Simulation summary

| crystal | symmetry | case | functional | result | measured |
|---|---|---|---|---|---|
| PbGe4S2Se3 | R3m | - | DFT (PBEsol) | density 6.026 g/cm³; mean distance to the nearest neighbour 2.689 Å; lattice constant a 3.925 Å; lattice constant c 49.49 Å; mean distance from the Pb site to its 3 nearest neighbours 2.801 Å | - |
| antiperovskite Ti3InN | - | -1% (001) biaxial strain | DFT (r2SCAN) | density 6.136 g/cm³; mean distance to the nearest neighbour 2.257 Å; shortest distance from N to its first shell of neighbours 2.070 Å; longest distance from N to its first shell of neighbours 2.152 Å; strain normal to the (001) plane 2.921 % | unstrained Ti3InN (cubic, Pm-3m): density 6.15 g/cm³ (X-ray density) |